DFT results

With B3LYP-D4/C-PCM with no outer waters, we obtain for Zn(C₆H₈N₃O₂)(H₂O)₃⁺ (aq) (octahedral, singlet, ligand bound by 1 amine N, 1 carboxyl O and 1 ring N, protonated at ring N; ligand, in any protonation state: L-histidinate) a highest harmonic frequency of 3830 cm-1.
With B3LYP-D4/C-PCM with no outer waters, we obtain for [Sc(C₂O₄)(OH)(H₂O)₄] in aqueous solution (pentagonal bipyramidal, singlet, ligand bound by 2 carboxyl O; ligand, in any protonation state: oxalate) a highest harmonic frequency of 3844 cm-1.
With B3LYP-D4/C-PCM with no outer waters, we obtain for aqueous [Ba(C2O4)(OH)(H2O)6]⁻ (distorted dodecahedral, singlet, ligand bound by 1 carboxyl O; ligand, in any protonation state: oxalate) a highest harmonic frequency of 3848 cm-1.
Calculations on [Ge(C₂O₄)₂(OH)₂]²⁻ dissolved in water (octahedral, singlet, ligand bound by 4 carboxyl O; ligand, in any protonation state: oxalate) with B3LYP-D4/C-PCM with no outer waters yield a highest harmonic frequency of 3802 cm-1.